| Crystal | Space group | System | Theory | Result |
|---|---|---|---|---|
| (201)-oriented Ba3LaTe4 surface | Cmmm | top layer Te, then Ba3LaTe2 | r2SCAN+rVV10 | outer atoms move out from slab middle (Te) -0.03 Å |
| (101)-oriented Pr5B2C5 surface | P4/ncc | top layer C, then 2 Pr | r2SCAN | outer atoms move out from slab middle (C) -1.95 Å |
| (112)-oriented Ba2MgIn7 surface | P-4m2 | top layer 2 In, then Ba2MgIn3 | r2SCAN | outer atoms move out from slab middle (In) -0.16 Å |
| Sc3S2 | R-3m | (01-12) surface, ending in Sc over S, Sc and S | r2SCAN | outer atoms move out from slab middle (Sc) -0.34 Å |
| (001)-oriented RbSbBrF3 surface | P-1 | top layer F, then Rb | r2SCAN | outer atoms move out from slab middle (F) -0.04 Å |
| (010)-oriented LaZn2Al surface | Cmcm | top layer La, then 2 Zn | r2SCAN | outer atoms move out from slab middle (La) 0.03 Å |
| (001)-oriented Cr2Te4O11 surface | P21/c | top layer O, then O and Te | r2SCAN+U | outer atoms move out from slab middle (O) -0.37 Å |
| (010)-oriented TaMoO4 surface | Cmmm | top layer O, then TaMoO2 | r2SCAN+U | outer atoms move out from slab middle (O) -0.03 Å |